* P₂Pd₃PtTe₆ (space group P-3m1): HSE12 (remark: doubtful: it includes the strain energy of another functional's geometry) ΔE_mix vs. P-3m1 Pd₂PTe₃ and P-3m1 Pt₂PTe₃ 5.412 meV per atom